When a Zn atom (bonded to 4 O; 3.13 Å from the defect) at interstitial H (charge +1; as a hydroxyl; nearest metals In at 2.4 Å, In at 2.5 Å, In at 2.6 Å, Ga at 3.1 Å and In at 3.1 Å) in a-InGaZnO (In:Ga:Zn = 3:1:1) is calculated with LAK on r2SCAN geometries (remark: such values missed their lab check; a learned potential made the glass), the ⁶⁷Zn NMR quadrupolar coupling parameter C_Q is 21.9 MHz. When a Ga atom (with a share of the trapped electrons; neighbours O at 1.86, 1.87 and 1.91 Å; nearest metal In at 2.64 Å; 2.85 Å from the defect) at interstitial H (charge -1; as a hydroxyl; nearest metals Zn at 2.7 Å, In at 2.8 Å, Ga at 2.8 Å, In at 3.0 Å and Zn at 3.1 Å) in InGaZnO4 (amorphous, low density, 5.24 g/cm³) is calculated with LAK on r2SCAN geometries (remark: such values missed their lab check; a learned potential made the glass; metals trap two of the electrons, and in HSE06 such forms are almost never as stable as charge +1; includes a lasting rearrangement of the glass; the sign means little, as η is near 1), the C_Q(⁷¹Ga) is 16.5 MHz and the electric field gradient asymmetry parameter is 0.97. We ran r2SCAN+rVV10 on MoCl5 adsorbed on a full inhibitor layer of aniline (bound by aniline → C6H6N* + ½ H2; 2.0 per nm²) on bare Co(0001) (1.47 nm² cell) (remark: not checked against measurements; the inhibitors move aside, over an unknown barrier) and found that its molecular ΔE_ads (negative for binding) is -3.60 eV. When WH2F2 → WH2F + F (gas phase) is calculated with PBE0-D3(BJ)//ωB97X-D3(BJ) (remark: not checked against measurements; a ground state's spin is unsure), the bond cleavage energy at 0 K is 5.68 eV. We ran rev-vdW-DF2 on the band of the Si-N stretch of NH2 bonded to Si (mixed with the motion of the slab's own bonds; 7 modes per cell) on α-cristobalite SiO2(101) with 4.9 NH2 per nm² (1.6 nm² cell) (remark: one of several forms of this termination) and found that its d_avg of the bonds involved in the stretching mode is 1.719 Å. When the reaction [C6H6N]* + Ru(tmm)(CO)3 → [C6H6N]Ru(tmm)(CO)2* + CO (Ru(tmm)(CO)3 = tricarbonyl(trimethylenemethane)ruthenium) at a full inhibitor layer of aniline (bound by aniline + OH* → C6H6N* + H2O; 3.9 per nm²), less one molecule per cell, on amorphous Ta2O5 surface with an OH density of 4.7 nm⁻² (A = 1.27 nm², P = 10 Pa) is calculated with transition-state theory on ωB97M-V//r2SCAN+rVV10 (remark: not checked against measurements; from a constrained structure, not a true saddle; one patch of a glass that a learned potential made; the slab has a lower form; with estimated vibrations), the log10 of the site-normalized net reaction rate in s⁻¹ at 150 °C, with competing channels neglected is -20.2, the log10 of the site-normalized net reaction rate in s⁻¹ at 250 °C, with competing channels neglected is -16.6 and the log10 of the site-normalized net reaction rate in s⁻¹ at 350 °C, with competing channels neglected is -14.1. When an N atom (bonded to 3 H, and to Rh of the surface) of intact adsorbed NH3 on uncovered (111) face of rhodium (adsorbed at an areal density of 1.01/nm²) is calculated with RPBE ΔSCF on r2SCAN+rVV10 geometries (remark: not checked against measurements), the nitrogen 1s core-electron binding energy shift (ΔCEBE) from N bonded to 3 H in gaseous NH3, after addition of the work function of the surface without adsorbate is -0.54 eV. We ran rev-vdW-DF2//r2SCAN+rVV10 on the reaction N-H* + PCl3 → N-PCl2* + HCl on a-Si3N4 with 4.3 NH2/nm² and 4.3 NH/nm² (1.16 nm² of surface per supercell) (remark: not checked against measurements; its edge-sharing tetrahedra may be unusually reactive; one patch of a glass that a learned potential made; the adsorbed by-product has given its proton to another atom; the slab has a lower form) and found that its ΔEr for forming the adsorbed products from the non-interacting reactants is -1.90 eV and its desorption energy E_des of the gas-phase product is 1.25 eV. When an O vacancy near the interface of SiO2-on-Si(001) (structure model 2) (1.4 Å into the Si from interface 1, total charge 0, reaction: Si-Si + H2 → Si-H + H-Si) is calculated with r2SCAN+rVV10 + transition-state theory with a kT/h prefactor (remark: one path at one site in one model; may include a change elsewhere in the stack; the reactants have a lower arrangement; not checked against measurements), the log10 of the zero-point-energy-corrected forward reaction frequency in Hz (s⁻¹) at 125 °C is -13.0 and the log10 of the zero-point-energy-corrected forward reaction frequency in Hz (s⁻¹) at 400 °C is -2.2. We ran scalar-relativistic ωB97M-V on an isolated Fe⁰–In⁰ atom pair (lowest state identified, atoms colliding head-on, vs. initial relative kinetic energy) (remark: not checked against measurements) and found that its distance of closest approach r0 at E = 1000 eV is 0.611 Å and its distance of closest approach r0 at E = 3000 eV is 0.4364 Å. We ran ωB97M-V//ωB97X-D3(BJ) on the exchange reaction TaCl5(g) + Si2H6(g) → TaHCl4(g) + SiH3SiH2Cl(g) and found that its Eckart-barrier tunneling enhancement factor at the highest saddle point at 100 °C is 1, its Eckart-barrier tunneling enhancement factor at the highest saddle point at 200 °C is 1, its Eckart-barrier tunneling enhancement factor at the highest saddle point at 300 °C is 1 and its Eckart-barrier tunneling enhancement factor at the highest saddle point at 400 °C is 1. When one H2 molecule in methylated silica glass (SiCOH) with equal numbers of methyl groups and Si atoms (simulation cell Si22C22O33H66) is calculated with r2SCAN on r2SCAN+rVV10 geometries (remark: not checked against measurements; the glass is a bond-switching model), the median percolation barrier for permeation through 5 glass cells, each measured from the free gas is 0.21 eV and the median Ea for diffusion (highest transition state on the easiest route through the glass vs. the most stable site, n = 5 cells) is 0.24 eV.